Calculated properties

a-InGaZnO$_{4}$ (cooling rate 270 K/ps), O atom (bonded to 1 In, 1 Ga and 2 Zn at 1.90 to 2.19 Å), pristine, quenched model 1 by LAK on r2SCAN geometries (remark: such values missed their lab check; a learned potential made the glass) => ¹⁷O quadrupolar coupling constant C_Q 2.47 MHz